* In3Al4P6As in #8, neutral In monovacancy (V_In) (site 3 of 3), 42 atoms per supercell: TASK (remark: doubtful: the moment doesn't fit the electron count, so bands are partly filled on this k-mesh) M_tot per cell 2 μB, maximum atom-resolved spin moment 0.370 μB
* NaCa3RuO6 in R-3c, Mn substituting for Ru, 1 in 4: r2SCAN (remark: not the ground state) M_tot per cell 11 μB, maximum atom-resolved spin moment 2.613 μB
* intermetallic MnCoPt6 in #123, neutral Co monovacancy (V_Co), 32 atoms per supercell: r2SCAN+rVV10 (remark: not the ground state; doubtful) M_tot per cell 28.76 μB
* manganese zinc tin selenide (MnZnSnSe4) in #74, neutral Sn on the Se site (Sn_Se) (next to 2 Mn, 1 Sn and 1 Zn), 28 atoms per supercell: HISS M_tot per cell 18.5 μB, maximum atom-resolved spin moment 4.587 μB
* TeS in #1, substitutional N on the S site (N_S) (site 3 of 3), substitution level 1/12: MS1 (remark: doubtful) M_tot per cell 0.964 μB
* magnesium cadmium zinc oxide (Mg2CdZn4O7) in #160, neutral Zn monovacancy (V_Zn) (site 1 of 4), 42 atoms per supercell: r2SCAN+D3(BJ) M_tot per cell 2 μB, maximum atom-resolved spin moment 0.413 μB
* beta-SeO2, substitutional Fe on the Se site (Fe_Se) (site 1 of 2), 12.5% Fe substitution: r2SCAN+rVV10 M_tot per cell 4 μB, maximum atom-resolved spin moment 3.402 μB
* magnesium zirconium oxide (Mg2ZrO4) in #227, neutral Mg on the Zr site (Mg_Zr), 28 atoms per supercell: r2SCAN M_tot per cell 2 μB, maximum atom-resolved spin moment 0.411 μB
* copper gallium aluminum selenide (Cu2GaAlSe4) in #121, substitutional Br on the Se site (Br_Se), substitution level 1/16: r2SCAN (remark: doubtful) M_tot per cell 0.460 μB, maximum atom-resolved spin moment 0.115 μB
* low-pressure Mg3BN3, substitutional Pd on the B site (Pd_B), substitution level 1/8: r2SCAN M_tot per cell 1 μB, maximum atom-resolved spin moment 0.583 μB
* ilmenite-type ZnSnO3 in R-3, W substituting for Zn, 1 in 8: LDA M_tot per cell 1.927 μB, maximum atom-resolved spin moment 1.244 μB
* BaPbHgO2Br2 in #8, neutral Br on the Pb site (Br_Pb), 28 atoms per supercell: r2SCAN M_tot per cell 1 μB, maximum atom-resolved spin moment 0.485 μB
* InAl5P6 in C222, neutral P vacancy (next to 3 Al and 1 In), 24-atom cell: LDA (remark: doubtful: the moment doesn't fit the electron count, so bands are partly filled on this k-mesh) M_tot per cell 0.774 μB, maximum atom-resolved spin moment 0.051 μB
* RbNaPtF6 in P312, neutral F vacancy, 27-atom cell: LDA M_tot per cell 1 μB, maximum atom-resolved spin moment 0.650 μB
* Rb2VMnF6 in Fm-3m, Zr substituting for V, 1 in 4: PBEsol (remark: doubtful: the moment doesn't fit the electron count, so bands are partly filled on this k-mesh) M_tot per cell 9.25 μB, maximum atom-resolved spin moment 4.345 μB
* double perovskite Sr2CoTeO6, substitutional Sb on the Co site (Sb_Co), substitution level 1/4: r2SCAN M_tot per cell 8 μB, maximum atom-resolved spin moment 2.494 μB
* monoclinic Sc2O3, substitutional P on the O site (P_O) (site 3 of 5), substitution level 1/27: r2SCAN+rVV10 M_tot per cell 1 μB, maximum atom-resolved spin moment 0.413 μB
* CdNiC2O6 in R-3, Co substituting for Ni, 1 in 7: GAM M_tot per cell 15 μB, maximum atom-resolved spin moment 2.642 μB
* bridgmanite (MgSiO3) in Pnma, Ga substituting for Mg, 1 in 8: PBEsol M_tot per cell 1 μB, maximum atom-resolved spin moment 0.294 μB
* Mg2Ag4Ga2OF13 in #1, two dopants in close proximity: LDA M_tot per cell 2 μB, maximum atom-resolved spin moment 0.552 μB
* intermetallic NbMnPt14 in #123, neutral Pt monovacancy (V_Pt) (site 5 of 5), 32 atoms per supercell: PBEsol (remark: doubtful) M_tot per cell 7.764 μB
* Nb2GaC MAX phase, substitutional Fe on the Ga site (Fe_Ga), 12.5% Fe substitution: HSE06 (remark: doubtful) M_tot per cell 2.824 μB
* SrYBS4 in #11, neutral B monovacancy (V_B), 28 atoms per supercell: r2SCAN M_tot per cell 0.926 μB, maximum atom-resolved spin moment 0.215 μB
* Zn3SeTe2 in Pmm2, Bi substituting for Te (site 2 of 3), 1 in 8: PBEsol (remark: doubtful) M_tot per cell 0.223 μB, maximum atom-resolved spin moment 0.048 μB
* SrSnO3 in Imma, C substituting for O (3-fold site), 1 in 18: EV93 M_tot per cell 1.998 μB, maximum atom-resolved spin moment 0.794 μB
* manganese vanadium oxide (Mn2V2O7) in #2, neutral vanadium monovacancy (v_V), 66 atoms per supercell: PBEsol M_tot per cell 55 μB, maximum atom-resolved spin moment 3.939 μB
* yttrium indium oxide (YInO3) in #185, substitutional P on the O site (P_O) (site 3 of 4), substitution level 1/18: r2SCAN+rVV10 M_tot per cell 1 μB, maximum atom-resolved spin moment 0.431 μB
* barium iron niobium oxide (Ba2FeNbO6) in #225, substitutional S on the O site (S_O), substitution level 1/24: r2SCAN+rVV10 (remark: not the ground state) M_tot per cell 20 μB, maximum atom-resolved spin moment 3.996 μB
* magnesium beryllium telluride (MgBe2Te3) in #9, substitutional Ga on the Be site (Ga_Be) (site 1 of 2), substitution level 1/12: r2SCAN M_tot per cell 1 μB, maximum atom-resolved spin moment 0.239 μB
* alpha-AgGaO2, substitutional Cr on the Ga site (Cr_Ga), 14.3% Cr substitution: AM05 M_tot per cell 3 μB, maximum atom-resolved spin moment 2.722 μB
* GaAl2PSb2 in #156, substitutional S on the P site (S_P) (next to 3 Al and 1 Ga), substitution level 1/6: HSE06 (remark: doubtful) M_tot per cell 0.500 μB, maximum atom-resolved spin moment 0.025 μB
* bismuth iron oxide (Bi2Fe4O9) in #55, substitutional P on the O site (P_O) (site 1 of 4), substitution level 1/18: r2SCAN+rVV10 (remark: not the ground state; doubtful: the result may owe much to the strain of another method's geometry) M_tot per cell 36.92 μB